{"formula": "CoRh3O6", "sg": "R-3m", "xc": "r²SCAN+U", "largest atom-resolved magnetic moment [μ_B]": 2.47, "volume magnetization μ0M [T]": 0.01, "absolute value of the spin polarization at EF [%]": 16, "magnetic energy difference ΔE = E_other − EFM (lowest-energy other order) [meV per magnetic atom]": -11}
{"formula": "Li₃Nb₂O₆", "sg": "R32", "xc": "r2SCAN meta-GGA", "largest atom-resolved magnetic moment [μ_B]": 0.27, "volume magnetization μ0M [T]": 0.11, "absolute value of the spin polarization at EF [%]": 76, "magnetic energy difference ΔE = E_other − EFM (lowest-energy other order) [meV per magnetic atom]": 6}
{"formula": "Y2RuO5", "sg": "C2/m", "xc": "r2SCAN meta-GGA", "remark": "the magnetic order is undecided", "largest atom-resolved magnetic moment [μ_B]": 1.17, "volume magnetization μ0M [T]": 0.00, "magnetic energy difference ΔE = E_other − EFM (lowest-energy other order) [meV per magnetic atom]": -1}
{"formula": "CuHf₂O₅", "sg": "P1̄", "xc": "r2SCAN meta-GGA", "largest atom-resolved magnetic moment [μ_B]": 0.61, "volume magnetization μ0M [T]": 0.00, "magnetic energy difference ΔE = E_other − EFM (lowest-energy other order) [meV per magnetic atom]": -59}
{"formula": "NiPd₃Cu₂", "sg": "P3̄m1", "xc": "DFT (PBEsol)", "largest atom-resolved magnetic moment [μ_B]": 0.82, "volume magnetization μ0M [T]": 0.20, "absolute value of the spin polarization at EF [%]": 67, "magnetic energy difference ΔE = E_other − EFM (lowest-energy other order) [meV per magnetic atom]": 14}
{"formula": "FeScAl₂N₄", "sg": "Pc", "xc": "r2SCAN meta-GGA", "largest atom-resolved magnetic moment [μ_B]": 3.55, "volume magnetization μ0M [T]": 0.00, "magnetic energy difference ΔE = E_other − EFM (lowest-energy other order) [meV per magnetic atom]": -54.2}
{"formula": "silver(II) fluoride (AgF₂)", "sg": "Pna2₁", "xc": "r2SCAN meta-GGA", "largest atom-resolved magnetic moment [μ_B]": 0.48, "volume magnetization μ0M [T]": 0.00, "magnetic energy difference ΔE = E_other − EFM (lowest-energy other order) [meV per magnetic atom]": -53, "experiment": "AgF2 (orthorhombic, Pbca): ordered moment = 0.66 μB (for Ag, 4.2 K)"}
{"formula": "FeVO₃", "sg": "C2", "xc": "r²SCAN+U", "remark": "the magnetic order is undecided", "largest atom-resolved magnetic moment [μ_B]": 3.87, "volume magnetization μ0M [T]": 0.00, "experiment": "FeVO3 (phase not stated): saturation moment per atom = 0.03 μB (4.2 K, at 11 kG, weak net moment, vibrating coil magnetometer)"}
{"formula": "CaIr2O5", "sg": "Cmc21", "xc": "r2SCAN meta-GGA", "remark": "the magnetic order is undecided", "largest atom-resolved magnetic moment [μ_B]": 0.29, "volume magnetization μ0M [T]": 0.00, "absolute value of the spin polarization at EF [%]": 0.00, "magnetic energy difference ΔE = E_other − EFM (lowest-energy other order) [meV per magnetic atom]": 0.0}
{"formula": "Zn₂CoMnO₄", "sg": "Pc", "xc": "r²SCAN+U", "largest atom-resolved magnetic moment [μ_B]": 3.98, "volume magnetization μ0M [T]": 0.00, "magnetic energy difference ΔE = E_other − EFM (lowest-energy other order) [meV per magnetic atom]": -94}
{"formula": "Fe2MnAl", "sg": "Amm2", "xc": "r2SCAN meta-GGA", "largest atom-resolved magnetic moment [μ_B]": 3.15, "volume magnetization μ0M [T]": 1.85, "absolute value of the spin polarization at EF [%]": 51, "magnetic energy difference ΔE = E_other − EFM (lowest-energy other order) [meV per magnetic atom]": 43, "experiment": "Fe2MnAl (L21): saturation moment per atom = 0.395 μB (spontaneous magnetisation at 4.2 or 5 K)"}
{"formula": "Y₂ReFe₃", "sg": "P6₃/mmc", "xc": "r2SCAN meta-GGA", "largest atom-resolved magnetic moment [μ_B]": 2.74, "volume magnetization μ0M [T]": 0.00, "absolute value of the spin polarization at EF [%]": 0.00, "magnetic energy difference ΔE = E_other − EFM (lowest-energy other order) [meV per magnetic atom]": -61}